Formula & Space group & Case & Functional & Remark & Result & experiment \\
\hline
LiTl2FeF6 & Fm-3m & neutral Tl vacancy, 40-atom cell & TASK & doubtful: the moment doesn't fit the electron count, so bands are partly filled on this k-mesh & total spin magnetic moment of the cell 19.59 μB; largest atomic spin magnetic moment 4.366 μB & - \\
Yb$_{3}$Co & Pnma & (100) face, 10.7 Å slab & PBEsol & - & mean density of states in a window of roughly ±0.2 eV centred on E$_{F}$ 7.655 states/eV per atom & - \\
Cu5Al2Si & I4/mmm & (100) surface, 3.8 Å film & LDA & doubtful: it includes the strain energy of another functional's geometry & E$_{surf}$ 1.56 J m-2 & - \\
LaIrGa$_{3}$ & I4mm & (100) face, 4.3 Å slab & r2SCAN & - & work function φ 3.75 eV & - \\
Sm$_{2}$O$_{3}$ & P$\bar{3}$m1 & (0001) face, 5.8 Å slab & r2SCAN & - & work function φ 4.80 eV & Sm2O3 (phase not stated): work function = 2.8 eV \\
LiAg$_{2}$PSe$_{4}$ & I$\bar{4}$2m & - & PET-OMAD-S (machine-learned potential) & - & mean atomic volume 24.0 Å^3/atom & - \\
Zr$_{2}$Pt$_{3}$Si$_{4}$ & Cmce & (110) face, 7.6 Å slab & HSE06 & doubtful: it includes the strain energy of another functional's geometry & E$_{surf}$ 1.55 J m-2 & - \\
AlB2-type MgB$_{2}$ & - & Ag$_\text{Mg}$ center, 1 of 24 replaced & r2SCAN & doubtful & substitution energy E$_{sub}$ 2.18 eV & - \\
beta-BaZrF$_{6}$ & - & (110) face, 12.6 Å slab & r²SCAN+D3(BJ)-ATM & - & CBM depth below vacuum 1.89 eV & - \\
Ni$_{2}$Fe$_{2}$Pd$_{3}$ & Cm & - & r2SCAN & - & net spin moment 1.22 Bohr magnetons per atom & - \\
TiMoSi$_{4}$ & C2/m & - & r²SCAN+SOC & - & calculated bandgap energy 0.00 eV & - \\
MgPb$_{3}$S$_{3}$Se & Cm & (010) face, 10.2 Å slab & PBEsol+SOC & - & calculated E$_{g}$^dir 0.511 eV & - \\
Ni$_{3}$Au$_{2}$In$_{2}$ & R$\bar{3}$m & (0001) face, 13.3 Å slab & rMS-RPBEl & doubtful: it includes the strain energy of another functional's geometry & E$_{surf}$ 1.08 J m-2 & - \\
hcp Fe & P63/mmc & Al substituting for Fe, 1 in 36 & PBEsol & doubtful: the cells may be in different spin or electronic states, so their differences needn't come from the stated change & total spin magnetic moment of the cell 3.498 μB & - \\
alpha-CsReO$_{4}$ & I4$_{1}$/amd & - & HSE06@PBE & - & calculated bandgap energy 5.94 eV & - \\
ordered Hf$_{0.5}$Ti$_{0.5}$Cr$_{2}$ & F$\bar{4}$3m & neutral Cr$_\text{Ti}$ center, 24-atom supercell, referenced to the pure elements & LDA & doubtful: it includes the strain energy of another functional's geometry & E$_{f}$ 1.58 eV & - \\